Calculated properties

* IrO2(110)/BaTiO3(001)/IrO2(110) capacitor (P4mm film, O-terminated electrodes) under short-circuit conditions, 11 cation planes thick, ending in TiO2, rutile IrO2 strained to fit the film, abrupt single-domain model, polarity named as it started, planes counted from the interface that the polarization points away from: r2SCAN+rVV10 (remark: not checked against measurements; the film didn't stay uniform, so its phase and any polarization are only the starting ones) mean cation Bader charge in cation plane 1 2.24 e, mean cation Bader charge in cation plane 2 1.56 e, mean cation Bader charge in cation plane 3 2.27 e, mean cation Bader charge in cation plane 4 1.56 e, mean cation Bader charge in cation plane 5 2.29 e, mean cation Bader charge in cation plane 6 1.56 e
* a shorted capacitor of wurtzite Al0.67Sc0.33N (0001) between Ir(111) electrodes, 8 cation planes thick, ordered alloy with zigzag chains of the rarer cation, fcc Ir strained to fit the film, abrupt single-domain model, polarized from bottom to top, with one N vacancy in the outermost layer at the top interface, one per 55 Å², neutral cell, planes counted from the interface that the polarization points away from: r2SCAN+rVV10 (remark: not checked against measurements) mean cation Bader charge in cation plane 1 2.22 e, mean cation Bader charge in cation plane 2 2.23 e, mean cation Bader charge in cation plane 3 2.23 e, mean cation Bader charge in cation plane 4 2.23 e, mean cation Bader charge in cation plane 5 2.23 e, mean cation Bader charge in cation plane 6 2.22 e
* (001)-oriented polar orthorhombic Hf0.5Zr0.5O2 (space group Pca2_1) between short-circuited (110)-oriented molybdenum electrodes, 8 cation planes, ordered alloy film, bcc Mo strained in-plane to the film, monodomain with abrupt interfaces, P from cubic fluorite, up-polarized (bottom to top), one interstitial H between planes 5 and 6 of cations from the bottom, density one per 79 Å², neutral cell, planes numbered from the interface P points away from: r2SCAN+rVV10 (remark: not checked against measurements) mean cation Bader charge in cation plane 1 2.43 e, mean cation Bader charge in cation plane 2 2.67 e, mean cation Bader charge in cation plane 3 2.67 e, mean cation Bader charge in cation plane 4 2.67 e, mean cation Bader charge in cation plane 5 2.67 e, mean cation Bader charge in cation plane 6 2.67 e
* a shorted capacitor of wurtzite AlN (0001) between MoSi2(110) electrodes, 8 cation planes thick, tetragonal MoSi2 strained to fit the film, abrupt single-domain model, polarized from bottom to top, with one N vacancy in the outermost layer at the bottom interface, one per 75 Å², neutral cell, planes counted from the interface that the polarization points away from: r2SCAN+rVV10 (remark: not checked against measurements; an electrode reconstructed) mean cation Bader charge in cation plane 1 2.36 e, mean cation Bader charge in cation plane 2 2.40 e, mean cation Bader charge in cation plane 3 2.40 e, mean cation Bader charge in cation plane 4 2.40 e, mean cation Bader charge in cation plane 5 2.40 e, mean cation Bader charge in cation plane 6 2.40 e
* short-circuited Mo(110)/wurtzite Al0.67Sc0.33N(0001)/Mo(110) capacitor, 8 cation planes thick, ordered alloy with zigzag chains of the rarer cation, bcc Mo strained to fit the film, abrupt single-domain model, polarized from bottom to top, with one N vacancy in the outermost layer at the top interface, one per 83 Å², neutral cell, planes counted from the interface that the polarization points away from: r2SCAN+rVV10 (remark: not checked against measurements) mean cation Bader charge in cation plane 1 2.18 e, mean cation Bader charge in cation plane 2 2.23 e, mean cation Bader charge in cation plane 3 2.23 e, mean cation Bader charge in cation plane 4 2.23 e, mean cation Bader charge in cation plane 5 2.23 e, mean cation Bader charge in cation plane 6 2.22 e
* a shorted capacitor of wurtzite Al0.86B0.14N (0001) between N-ended TiN(111) electrodes, 8 cation planes thick, ordered alloy with zigzag chains of the rarer cation, rock-salt TiN strained to fit the film, single domain, planes counted from the interface that the polarization points away from: r2SCAN+rVV10 (remark: not checked against measurements; an electrode reconstructed; an interface reacted) mean cation Bader charge in cation plane 1 2.36 e, mean cation Bader charge in cation plane 2 2.37 e, mean cation Bader charge in cation plane 3 2.36 e, mean cation Bader charge in cation plane 4 2.36 e, mean cation Bader charge in cation plane 5 2.36 e, mean cation Bader charge in cation plane 6 2.36 e